DFT results

Ca₆Ag₆SbAsP₄ (space group P-6)
functional: LDA
volume: 19.5 Å³ per atom

ScAlNb₂O₈ (space group C222)
functional: HSE06
remark: doubtful: it includes the strain energy of another functional's geometry
energy of mixing from AlNbO4 and ScNbO4 in the I-4m2 structure: 15.11 meV/atom